reaction Ta(HN(CH3)2)(N(CH3)2)(NH)* → Ta(N(CH3)2)(NH)* + HN(CH3)2* on N-terminated ε-TaN(10-11) by rev-vdW-DF2 → tantalum-nitrogen distance in the activated complex (bond being broken) 3.59 angstrom, modulus of the imaginary harmonic frequency of the transition structure on a rigid slab 79 cm-1, net adsorbate charge at the transition state from Bader analysis 0.36 e, zero-point vibrational energy correction to the forward reaction barrier -0.08 eV